Computed values

compound & symmetry & functional & result \\
\hline
Mn₃In₂Cl₈ & C2/m & r²SCAN+rVV10 & largest atomic magnetic moment 4.43 μ_B; saturation magnetization 0.00 T; ferromagnetic stabilization energy relative to the lowest competing magnetic order -3 meV per magnetic atom \\
V₂OF₈ & Cc & r²SCAN+U+rVV10 & bulk modulus B 22 GPa \\